DFT results

Formula & Space group & System & Theory & Remark & Result & experiment \\
\hline
trigonal Ga8ON7 & P3m1 & - & r2SCAN meta-GGA & - & calculated density 5.99 g/cm3; energy relative to the most stable decomposition products 115 meV per atom; cohesion energy 4.37 eV/atom; Fermi-level density of states 0.08 per eV per atom & - \\
rhombohedral MgSiTe3 & R-3 & - & r2SCAN+rVV10 & - & elastic shear modulus 7 GPa; E 19 GPa & - \\
monoclinic Lu2MoO6 & P2/c & (21-1) surface & r2SCAN+U & - & surface energy γ 1.0 J/m^2 & - \\
K5(O2)Br3 & P4/mmm & - & r2SCAN+rVV10 & - & magnetic moment per atom 0.0 μ_B/atom & - \\
Ca3Zn4ON4 & R-3m & - & r2SCAN meta-GGA & - & elastic shear modulus 88 GPa; E 216 GPa & - \\
Sn7GeO16 & Immm & - & r2SCAN meta-GGA & - & largest principal value of the r2SCAN BTE lattice thermal conductivity tensor at room temperature 28.89 W/m·K & - \\
monoclinic ZnGaGeN3 & P2 & spin-unpolarized & HSE06 hybrid DFT & - & mean atomic volume 11 Å^3/atom & - \\
rhombohedral ScCm7Mo6O30 & R-3 & temperature: 300 & r2SCAN+U & - & Γ_4ph/Γ_total of heat-carrying phonons at room temperature (r2SCAN+U, BTE) 16.2 %; MFP above which phonons contribute half of κL at room temperature from the Boltzmann transport equation with r²SCAN+U 8.7 nm & - \\
monoclinic Sr4Dy2NiAl2O11 & C2/m & - & r2SCAN meta-GGA & 4f moments left out & magnetic moment per atom 0.0 μ_B/atom & - \\
orthorhombic Si16BC14N & Pmm2 & (100) surface & r2SCAN meta-GGA & - & surface energy γ 3.2 J/m^2 & - \\
Mg2Zn3O8H8Br4Cl2 & P-1 & - & HSE06 hybrid DFT & - & theoretical band gap Eg 2.8 eV & - \\
Rb2WO3(TeO3) & P-43m & - & r2SCAN meta-GGA & - & mean atomic volume 16 Å^3/atom & - \\
monoclinic BaLaN4 & C2 & - & isotropic Eliashberg theory in r2SCAN & - & Tc (isotropic Migdal–Eliashberg) 1.1 K & - \\
tetragonal YAg3OCl4 & P4/nmm & - & r2SCAN meta-GGA & - & E_form -1.6 eV/atom & - \\
Pt2HfS6 & P3m1 & - & r2SCAN+rVV10 & - & elastic shear modulus 28 GPa; E 71 GPa & - \\
trigonal Tl2SnSb3O12 & P312 & - & G₀W₀@r2SCAN & - & G0W0 band narrowing at the Fermi level (r2SCAN starting point) -9 %; G0W0 occupied bandwidth (r2SCAN starting point) 2.33 eV; Z(EF) from r2SCAN-based G0W0 0.63 & - \\
SrB2O4 & Pbca & - & r2SCAN meta-GGA & - & bulk modulus K 76 GPa & - \\
VMo3N4 & P63mc & - & r2SCAN meta-GGA & - & elastic shear modulus 187 GPa; E 467 GPa & - \\
tetragonal ScZr4N5 & I4/m & - & r2SCAN meta-GGA & - & calculated density 6.69 g/cm3; energy relative to the most stable decomposition products 5 meV per atom; cohesion energy 7.08 eV/atom; Fermi-level density of states 0.29 per eV per atom & - \\
hexagonal ScZr2 & P6_3/mmc & spin-orbit: if heavy & isotropic Eliashberg theory in r2SCAN & - & Tc (isotropic Migdal–Eliashberg) 9.2 K & - \\
tetragonal Cu2Pt2O3 & I4_1/amd & temperature: 300 & Boltzmann equation in the hybrid HSE06 & - & HSE06 lattice thermal conductivity κ_lat at room temperature, averaged over x, y and z 30.7 W/m·K; lowest directional lattice thermal conductivity at room temperature from the Boltzmann transport equation with HSE06 27.44 W/m·K; κL,max/κL,min at room temperature (HSE06, BTE) 1.18; phonon ⟨Γ/ω⟩ at room temperature (HSE06, BTE) 0.45 %; κC/(κP + κC) at room temperature (phonon BTE, HSE06) 1.09 % & - \\
hexagonal KBaBi & P6_3/mmc & - & r2SCAN meta-GGA & - & ε_elec from r2SCAN 8.75 & - \\
monoclinic GaPON2 & Cc & temperature: 300 & r2SCAN meta-GGA & - & κph ∥ c (300 K, BTE, r2SCAN) 30.31 W/m·K & - \\
CaAu & Pm-3m & - & r2SCAN, from the optical spectrum & - & ωp,intra 6.99 eV & - \\
monoclinic Ga4SnO8 & C2/m & - & r2SCAN meta-GGA & - & ε_elec from r2SCAN 3.64 & - \\
orthorhombic YAlO3 & Pnma & temperature: 300 & Boltzmann equation in PET-MAD, on a structure that the potential relaxed and DFT didn't & - & Tr(κL)/3 at room temperature (BTE, ML interatomic potential) 9.64 W/m·K; average lattice thermal conductivity without isotope scattering at room temperature from the Boltzmann transport equation with a machine-learned interatomic potential 9.65 W/m·K; mean frequency-normalised phonon linewidth at room temperature from MLIP-based Boltzmann transport 1.50 %; wave-like tunneling fraction of κL at room temperature from the Boltzmann transport equation with a machine learning potential 6.00 %; relative contribution of four-phonon processes to the scattering of heat-carrying modes at room temperature, from the Boltzmann transport equation with a machine-learned potential 3.0 %; phonon mean free path at 50% cumulative lattice thermal conductivity at room temperature (BTE, machine-learning potential) 40.7 nm & thermal conductivity = 11 W/(m K) (orthorhombic, single crystal, 300 K, undoped) \\
Cs2SnH6 & Fm-3m & - & HSE06 hybrid DFT & - & theoretical band gap Eg 2.8 eV & - \\
tetragonal WSi2 & I4/mmm & - & r2SCAN meta-GGA & - & magnetic moment per atom 0.0 μ_B/atom & - \\
WSiC2 & P63mc & (10-11) surface & r2SCAN meta-GGA & - & surface energy γ 2.3 J/m^2 & - \\
LuNi2CuZn2 & Cmmm & - & DFT (PBEsol) & - & square-wire resistivity ρ (w = 8 nm, T = 300 K) 13.7 uOhm cm & - \\
orthorhombic RaSrGe & Pnma & temperature: 300 & Boltzmann equation in the hybrid HSE06 & - & phonon ⟨Γ/ω⟩ at room temperature (HSE06, BTE) 2.61 %; κC/(κP + κC) at room temperature (phonon BTE, HSE06) 12.36 % & - \\
tetragonal ZnGa2SnAs4 & I-4 & - & r2SCAN+rVV10, at 300 K with vibrations & - & vibrationally corrected r²SCAN volume at room temperature 23.86 Å^3/atom & - \\